DFT results

Calculations on Nb2PdAl (P4/mmm, No. 123) with DFT (r2SCAN) yield a formation energy of -0.38 eV per atom.
With DFT (r2SCAN), we obtain for K2GdF6 (P-62m, No. 189) a formation energy of -3.28 eV per atom.
With DFT (r2SCAN), we obtain for Y3BiS6 (P21/m) a formation energy of -1.89 eV per atom.
Calculations on RhZrTe2 (P21/c) with r²SCAN+rVV10 yield a formation energy of -0.80 eV per atom.
Calculations on LaIn2Pb (P4/mmm) with DFT (r2SCAN) yield a formation energy of -0.58 eV per atom.
Calculations on ZrZn2Sb (I-4m2, No. 119) with DFT (r2SCAN) yield a formation energy of -0.35 eV per atom.
With DFT (r2SCAN), we obtain for Fe2Ni (Cmcm, No. 63) a formation energy of -0.02 eV per atom.
With r²SCAN+rVV10, we obtain for ordered Rb0.2K0.8Br (Immm, No. 71) a formation energy of -1.98 eV per atom.